Simulation summary

Ca2PdAu3In2 (P3m1) by MACE-MPA-0 (machine-learned potential) → shear modulus (Hill average) 24.51 GPa, Young's modulus (Hill average) 64.72 GPa, elastic constant C11 101.9 GPa, elastic constant C12 55.27 GPa, elastic constant C13 37.91 GPa, elastic constant C33 82.33 GPa
B2Y (#191), lattice fixed to that of NpB2 by PET-OMat-S (machine-learned potential) → shear modulus (Hill average) 156.5 GPa, Young's modulus (Hill average) 371.8 GPa, elastic constant C11 420.0 GPa, elastic constant C12 118.6 GPa, elastic constant C13 92.53 GPa, elastic constant C33 351.1 GPa
Ca3NiN2O (P4/mmm) by SevenNet-l3i5 (machine-learned potential) (remark: not the ground state) → shear modulus (Hill average) 44.39 GPa, Young's modulus (Hill average) 112.7 GPa, elastic constant C11 139.9 GPa, elastic constant C12 49.66 GPa, elastic constant C13 43.75 GPa, elastic constant C33 181.1 GPa
Ir6Pt (#12) by MACE-MPA-0 (machine-learned potential) → shear modulus (Hill average) 194.3 GPa, Young's modulus (Hill average) 502.4 GPa, Poisson's ratio (Hill average) 0.293, longitudinal speed of sound in a polycrystal 5.476 km/s, transverse speed of sound in a polycrystal 2.964 km/s, elastic Debye temperature 404.2 K
ordered Mg0.25Zn0.75Ni (#123), lattice fixed to that of MgPd4Zn3 by MACE-MPA-0 (machine-learned potential) → shear modulus (Hill average) 21.86 GPa, Young's modulus (Hill average) 56.61 GPa, elastic constant C11 87.38 GPa, elastic constant C12 3.42 GPa, elastic constant C13 45.64 GPa, elastic constant C33 54.44 GPa
Al2CoPt (#1) by SevenNet-l3i5 (machine-learned potential) → shear modulus (Hill average) 58.40 GPa, Young's modulus (Hill average) 157.5 GPa, highest zone-centre vibration of the computed cell 385.4 cm⁻¹, energy relative to the P21 order 0.905 meV/atom, Poisson's ratio (Hill average) 0.348, longitudinal speed of sound in a polycrystal 5.130 km/s
Hf3MoN3 (#160) by PET-MAD-S 1.6 (machine-learned potential) → shear modulus (Hill average) 98.05 GPa, Young's modulus (Hill average) 253.8 GPa, elastic constant C11 323.0 GPa, elastic constant C12 131.2 GPa, elastic constant C13 146.3 GPa, elastic constant C33 359.2 GPa
Au3B2Yb (#191) by MACE-MPA-0 (machine-learned potential) (remark: doubtful: it relaxed to a cell whose proportions differ from the given one's by over 8%) → shear modulus (Hill average) 24.24 GPa, Young's modulus (Hill average) 68.04 GPa, elastic constant C11 122.7 GPa, elastic constant C12 99.02 GPa, elastic constant C13 115.5 GPa, elastic constant C33 210.1 GPa